DFT results

DFT-PBEsol run on Al in Fm-3m, no. 225, Ru randomly substituted for Al, N_defects/N_sites = 12.0/100 finished: closest Ru···Ru contact = 2.90 Å, minimum Ru–Al nearest-neighbor distance = 2.49 Å, closest Al···Al contact = 2.54 Å
DFT-PBEsol run on WC in P-6m2, no. 187, Ru randomly substituted for W, 2.9 defects per 100 lattice sites, i.e. 6% of the W sublattice finished: closest Ru···Ru contact = 4.03 Å, minimum Ru–W nearest-neighbor distance = 2.81 Å, minimum Ru–C nearest-neighbor distance = 2.17 Å, closest W···W contact = 2.81 Å, minimum W–C nearest-neighbor distance = 2.16 Å, closest C···C contact = 2.79 Å